Simulation summary

Calculations on BiSb3SeTe5 (Cm, No. 8) with HSE06+D3(BJ) (remark: doubtful: it includes the strain energy of another functional's geometry) yield an energy of mixing ΔE_mix (reference states: Sb4SeTe5 and Bi4SeTe5, both in space group C2/m) of 4.413 meV atom⁻¹.